{"compound": "Ir3Ga2Al", "space_group": "P4/mmm", "method": "HSEsol", "computed bandgap energy [eV]": 0.00}